Sn substituting for Cu at the (211) twin boundary in θ-CuAl2, most stable site, one solute atom per 0.74 nm² by r2SCAN (remark: a lower, rearranged form isn't counted) → shortest Sn-Cu distance from the solute 2.47 Å, shortest Sn-Al distance from the solute 2.73 Å, Voronoi volume of the Sn solute 15.6 Å³